Simulation summary

formula  symmetry  system  functional  remark  axial ⁹¹Zr hyperfine coupling b (A∥ = a + 2b) [MHz]
baddeleyite (zirconia)  -  germanium atom occupying a zirconium lattice site neighboring a fluorine interstitial defect, charge 0, spin 1/2, about C1 symmetry, nucleus: Zr with 7 O at 2.08 to 2.36 Å and 1 F at 2.15 Å, 2.21 Å from the atom with the most spin  PBEsol on HSE06 geometries  a lower, rearranged state exists; the isotropic part lacks core polarization  0.53
HfZrO4  Pc  Sb on Hf's site, polar orthorhombic phase, Hf and Zr in alternate (001) planes, charge 0, spin 1/2, about C1 symmetry, nucleus: Zr with 7 O at 2.05 to 2.31 Å, 3.6 Å from the atom with the most spin  DD-PBE0 on HSE06 geometries  this charge is never the stable one; the isotropic part lacks core polarization  -0.27